Calculated properties

Ru(0001) whose terrace holds 1.0 Cl atoms per nm², etch step *RuOCl2 + *Cl → RuOCl3(g) (the Ru is an adatom, and takes Cl from the terrace), 1.01 nm² cell / r2SCAN+rVV10 (remark: not checked against measurements; the open-shell product is less sure) / ΔE_rxn (to separated products): 6.52 eV / E_des of the product from its lowest-energy adsorbed state found: 6.34 eV
reaction MoH2(Cp)* → MoH2* + (Cp)* on Mo(321) / RPBE//rev-vdW-DF2 (remark: this method puts whole depositions too far uphill) / energy of reaction with all species adsorbed separately: -0.70 eV